DFT results

We ran r²SCAN on La2Ir3CuTl4 (P-4m2) and found that its density is 12.60 g/cm³, its mean distance to the nearest neighbour is 2.820 Å, its lattice constant a is 4.179 Å, its lattice constant c is 13.09 Å and its mean distance from the Tl site to its first shell of neighbours is 2.814 Å. When Pd3Te8 (R-3) (at 2 GPa) is calculated with r²SCAN, the volume is 24.9 Å³ per atom. When Mg₃Y₄Fe₂ (P2/m) is calculated with MACE-MPA-0 (machine-learned potential), the lowest optical phonon at the zone centre (negative if imaginary) is 69.59 cm⁻¹. When Hf₃VNi₄ (P4/mmm) is calculated with N12, the magnetic moment is 0.18 μB per atom. We ran r²SCAN on BiCrF6 (R-3) (remark: doubtful: it relaxed to a cell whose proportions differ from the given one's by over 8%) and found that its formation energy is -2.81 eV per atom. When C₆H₁₆I₂N₂Pd (C2/c) (at 3 GPa) is calculated with r²SCAN (remark: doubtful), the hole mass (harmonic mean over directions) is 1.683 m_e. When GeBi₆Te₁₀ (R3̄m) is calculated with rev-vdW-DF2, the hole mass (harmonic mean over directions) is 0.092 m_e. We ran PET-OMat-S (machine-learned potential) on ordered MgMnS₁.₅Se₀.₅ (R3m) (remark: not the ground state) and found that its formation energy is -0.95 eV per atom. When PuCo₂ (Fd3̄m) is calculated with PBEsol+SOC (remark: doubtful), the density of states within about 0.2 eV of the Fermi level is 2.275 states/eV per atom, the largest spin moment on one atom is 4.160 μB and the largest orbital moment on one atom, in size is 2.048 μB. When ordered CsBaP₀.₅As₀.₅ (P4mm) is calculated with PBEsol, the onset of strong absorption (10 per μm) is 1.845 eV, the reflectance at 589 nm is 35.89 %, the refractive index at 589 nm is 3.746, the extinction coefficient at 589 nm is 0.921, the extinction coefficient at 193 nm is 1.089 and the lowest optical phonon at the zone centre (negative if imaginary) is 20.85 cm⁻¹. We ran MACE-MPA-0 (machine-learned potential) on CrMn2Ir3 (Amm2) and found that its shear modulus (Hill average) is 132.6 GPa, its Young's modulus (Hill average) is 323.0 GPa, its Poisson's ratio (Hill average) is 0.218, its longitudinal speed of sound in a polycrystal is 4.871 km/s, its transverse speed of sound in a polycrystal is 2.926 km/s and its elastic Debye temperature is 407.8 K. When NaBrF (I4/mmm) is calculated with HSE06, the calculated band gap is 2.20 eV.